Q: What does PBEsol0 give for Cd2SnGeO6 [R3] (on the lattice of Zn2SnGeO6)?
A: The calculated energy gap is 4.09 eV.

Task: estimate the HSE06+SOC result for InSbPAs [Pmm2].
Answer: calculated energy gap 0.00 eV

Q: What does GW (G0W0@LDA) give for rhombohedral BaTiO3 (ε_biax = +3% in the (0001) plane)?
A: The calculated energy gap is 4.54 eV.
In experiments on BaTiO3 (perovskite), the band gap is 3.2 eV (approximate, undoped).

Task: estimate the DFT-PBEsol result for tetragonal SrPbTi2O6 [#123] (lattice fixed to that of SrCaTi2O6).
Answer: calculated energy gap 1.98 eV
Experiment gives Pb0.5Sr0.5TiO3 (alloy) an optical gap of 3.55 eV (film).